First-principles data

1. rutile SnO2 (P42/mnm), In on Sn's site, charge 0, spin 1/2, about Cs symmetry, nucleus: Sn with 6 O at 2.06 to 2.08 Å, 3.69 Å from the atom with the most spin: DD-PBE0 on HSE06 geometries net unpaired spin inside the atomic Voronoi polyhedron 0.000 electrons
2. gaseous Sc(NH2)2Br: ωB97X-D3(BJ) μ 3.43 D
3. monoclinic HfO2(-111) hydroxylated with 2.3 nm⁻² terminal OH and 2.3 nm⁻² bridging OH, recoil ejection of H from the surface, PKA: outermost H with 1 H–O bond to the surface, E_PKA = 5.892 eV, direction: outward normal, cell: 1.31 nm², temperature: 0 K, one trajectory: r²SCAN molecular dynamics perpendicular kinetic energy E⊥ of H at 1.69 fs 4.04 eV, perpendicular kinetic energy E⊥ of H at 3.93 fs 1.44 eV, perpendicular kinetic energy E⊥ of H at 8.69 fs 0.24 eV, perpendicular kinetic energy E⊥ of H at 16.61 fs 0.21 eV, perpendicular kinetic energy E⊥ of H at 24.5 fs 0.20 eV
4. the aqueous equilibrium [Sn(NO3)(H2O)3]⁺ + NO3⁻ ⇌ [Sn(NO3)2(H2O)2] + H2O, ligand, in any protonation state: nitrate: r²SCAN-D4/SMD//B3LYP-D4 with no outer waters (remark: the same calculation in ωB97M-V/SMD missed its lab check; the method's mean absolute error on like measurements is 10.1 log units) log stability constant (log₁₀ K) at 25 °C 2.3
5. N on Si's site near the interface of Si3N4 on Si(001), 9.0 Å into the Si from interface 2: HISS (remark: one site in one model; shallow levels aren't counted) ground-state charge state in the p-type limit (EF at the Si VBM) 1 e, most stable charge state for a Fermi level at the Si conduction-band edge -1 e
6. O_As defect near the interface between Al2O3 and As-terminated In0.5Ga0.5As(001), d = 7.3 Å from interface 1 on the In0.5Ga0.5As side, upper In0.5Ga0.5As (001) face with As termination contacting Al2O3, 2×Ga + 2×In coordination: hybrid DFT (HSE06) (remark: one site in one model; one charge is only metastable; this method missed its lab check) ε(+1/-1) − E_VBM, a-Al2O3 4.67 eV, trap level (+1/-1) below EC of a-Al2O3 0.77 eV
7. amorphous In-Ga-Zn-O (In:Ga:Zn = 1:1:2), O atom (bonded to 1 Ga and 2 Zn; 3.01 Å from the defect) at an O vacancy holding one H (charge -1; as H on metal; the missing O was bonded to 1 In, 1 Ga and 1 Zn; nearest metals Ga at 1.7 Å, In at 2.2 Å, Zn at 2.4 Å, Zn at 3.1 Å and Zn at 3.2 Å): DFT (r2SCAN) (remark: not checked against measurements; a learned potential made the glass; it may ionize in a larger cell; metals trap two of the electrons, and in HSE06 such forms are almost never as stable as charge +1; without the cell's charged background, about 0.2 eV higher per unit of positive charge; with the core hole its sign may differ) initial-state O 1s core-level binding energy shift relative to the O average in the defect-free film -0.30 eV, initial-state chemical shift of the O 1s XPS binding energy from the same atom's defect-free value -0.02 eV
8. AlN(0001) with 3/4 ML of F (1 ML = one per top-layer Al atom), Ti atom (bonded to 4 Cl, and to 2 F of the surface) of intact adsorbed TiCl4, coverage = 1.00/nm2: r²SCAN ΔSCF on r²SCAN+rVV10 geometries (remark: its lab check passed, but had no case like this; the slab has an unscreened polarization field; the slab's own field lowers the top's lines by roughly 0.55 eV against the substrate's; its calibration, in a metal, may not carry over; a bond of the surface opens; less sure, as electrons probably drifted into a level that the hole pulls down; less sure for a transition metal in a compound) EB(Ti 2p3/2) (adsorbate-free surface E_vac = 0, calibrated to one experimental line) 464.92 eV
9. unfunctionalized NiAl(110), ordered monolayer of the thiol C6HF5S (R-SH → RS* + ½ H2, R = pentafluorophenyl): BEEF-vdW on rev-vdW-DF2 geometries (remark: not checked against measurements; a small difference, which magnifies errors) differential reaction energy per molecule from 2.89 to 3.46 molecules/nm² (negative = favorable) -1.1 eV, differential reaction energy per molecule from 3.46 to 4.33 molecules/nm² (negative = favorable) -0.4 eV
10. TiB2 (P6/mmm, no. 191), Ga diffusion via vacancies, substitutional on the Ti site, paired with V_Ti: DFT (r2SCAN) Bader atomic charge of gallium in the transition-state configuration 0.79 e, local magnetic moment on Ga in the transition state 0 Bohr magnetons, defect relaxation volume in the saddle-point configuration 5.9 Å^3, minimum Ga-B distance at the transition state 2.21 Å, minimum Ga-Ti distance at the transition state 2.53 Å
11. Ta2C (P-3m1, no. 164), Sn diffusion via vacancies, substitutional on the Ta site, paired with a Ta vacancy, chemical potentials limited by the elemental phases or spontaneous vacancy formation, competing compounds neglected: DFT (r2SCAN) (remark: this method missed its lab check; diffusion in real samples may be far faster) Ea for diffusion, equilibrium cv, Ta-rich 8.53 eV, Ea for diffusion, equilibrium cv, C-rich 7.43 eV
12. cubic diamond (C), complex of substitutional Mg and substitutional Sn, charge -2, atom: C with 2 C at 1.42 Å, 1 Mg at 1.81 Å and 1 Sn at 2.04 Å, 1.7 Å from the defect: HSE06 ΔSCF on r²SCAN geometries (remark: such values missed their lab check; one k-point can split like atoms by about 0.3 eV) C 1s binding energy shift with respect to the pristine bulk -7.06 eV
13. Si dangling bond back-bonded to three O atoms near the interface of SiO2 on Si0.5Ge0.5(001) strained to Si, 3.6 Å into the amorphous SiO2 from interface 2, total charge 0, reaction: Si-H + HF → Si-F + H2: r²SCAN + harmonic transition-state theory (remark: one path at one site in one model; the reactants have a lower arrangement; only H's modes are counted; no tunnelling; not checked against measurements) kf,H/kf,D at 125 °C 3.5, kf,H/kf,D at 400 °C 2.3
14. indium gallium oxide (amorphous, 1 In per 5 Ga), O atom (bonded to 1 In and 2 Ga at 1.80 to 2.18 Å) (the highest in coupling of 3 such), defect-free quenched configuration #4: LAK on r²SCAN geometries (remark: such values missed their lab check; a learned potential made the glass) ¹⁷O quadrupole coupling C_Q (eQV_zz/h) 4.83 MHz
15. reaction Ru(tmm)(CO)3* + O* → Ru(CH2C(CH)CH2)(CO)3* + OH* on Ru(10-15) precovered with 8.9 O per nm², 1.69 nm² cell, tmm: trimethylenemethane: harmonic transition-state theory on rev-vdW-DF2 (remark: this method missed its lab check on clean surfaces' barriers; the layer rearranges into a higher form than its reference, and a lower one may exist; an adsorbed state may be short-lived; the layer rearranges into a lower form than its reference; the layer has a lower arrangement that the search missed; the barrier may be far too high, as the path may not begin at the reactant's lowest pose; the search may have missed a lower arrangement of the layer; may be too fast, as any rise to the separated fragments isn't counted) common logarithm of the rate constant of the forward reaction in s⁻¹ per site, at 200 °C and unit coverages -3.3, common logarithm of the rate constant of the forward reaction in s⁻¹ per site, at 300 °C and unit coverages -0.4, common logarithm of the rate constant of the forward reaction in s⁻¹ per site, at 400 °C and unit coverages 1.7
16. La2Si2O7 (amorphous), reaction Si-O + CH3OH → Si-OCH3 + H-O of one molecule with one Si-O bond, at one 1.62 Å bond picked for a low transition state, with the attacked Si bonded to 4 O, and the leaving O to 1 Si and 2 La at angles of 85° and 125° to the bond, before the molecule comes: r²SCAN+rVV10 (remark: a learned potential made the glass) partial charge of the attacked silicon from Bader analysis 3.20 e, Bader charge q(O) of the leaving atom -1.56 e